Calculated properties

According to hybrid DFT (HSE06), B2 NiAl [Pm-3m] (-2% uniaxial strain along [110]) has a lowest q = 0 optical phonon frequency ν_opt (minus sign if imaginary) of 284.5 cm⁻¹.
At the r2SCAN+D3(BJ)-ATM level, RbNa2BiBr6 [R3, rhombohedral] shows an effective mass of electrons of 1.26 m_0.
According to PET-MAD-S 1.6 (machine-learned potential), CuAl2-type Ta2Ni [I4/mcm, tetragonal] (-3% equibiaxial strain in (001)) has a lowest q = 0 optical phonon frequency ν_opt (minus sign if imaginary) of 92.52 cm⁻¹.
At the DFT (PBEsol) level, YSeO3F [P21/m] (-0.75% uniaxial strain along [100]) shows an E_strain of 0.464 meV/atom and a uniaxial stress σ (positive in tension) of -1.188 GPa.
At the HSEsol level, ZrAuAl [P63mc, hexagonal] shows a mean density of states in a window of roughly ±0.2 eV centred on EF of 0.204 states/eV per atom.
According to BEEF-vdW, Hf2S4Br3Cl [P1, triclinic] has a ΔHf of -1.34 eV/atom.
Measurements on unstrained SrIn2O4 (tunnel structure, Pnma) find a band gap of 3.6 eV. At the rMS-RPBEl level, CaFe2O4-type SrIn2O4 (-0.8% equibiaxial strain in (001)) shows a calculated Eg of 2.35 eV.
According to OFR2, ScIr3Al2 [P4/mmm, tetragonal] has a V/N of 14.3 A^3/atom.
At the DFT-LDA level, GeO2 [I41/amd, tetragonal] (remark: doubtful: it includes the strain energy of another functional's geometry) shows a relative energy vs. the P21/c polymorph of -79.16 meV/atom.
According to r2SCAN+SOC, PtPdAgGa [P4mm, tetragonal] (remark: doubtful: it includes the strain energy of another functional's geometry) has a ΔHf of -0.42 eV/atom.
According to r2SCAN+D3(BJ), InBrCl2 [P1] has a V/N of 28.3 A^3/atom.
According to PET-MAD-S 1.6 (machine-learned potential), Sc3Tl2InTe6 [C2/m, monoclinic] has a ΔHf of -1.09 eV/atom.
According to DFT (r2SCAN), Pb2Fe2OS2F2 [I4/mmm, tetragonal] (pressure: 4 GPa) has a cell parameter a of 3.957 Å, a lattice constant c of 18.14 Å, a mass per unit volume of 7.535 g/cm3, a mean nearest-neighbour distance of 2.340 Å, a minimum distance from Fe to its nearest neighbors of 1.978 Å and a longest Fe–X distance (X = first-shell neighbor) of 1.978 Å.
At the hybrid DFT (HSE06) level, HfTiMoPd [F-43m, cubic] shows a mean density of states in a window of roughly ±0.2 eV centred on EF of 0.316 states/eV per atom, a Fermi velocity averaged over the Fermi surface of 4.632 10⁵ m/s, a Hill-averaged shear modulus GH of 78.92 GPa, a VRH Young's modulus of 206.0 GPa, a stiffness matrix element C11 of 312.1 GPa and a stiffness matrix element C12 of 108.7 GPa.
At the PET-OMAD-S (machine-learned potential) level, Os3RuSe8 [R-3, rhombohedral] shows a K0 of 156 GPa.
At the PET-OMat-S (machine-learned potential) level, LaCo2In2B [P4/mmm, tetragonal] shows a ΔHf of -0.20 eV/atom.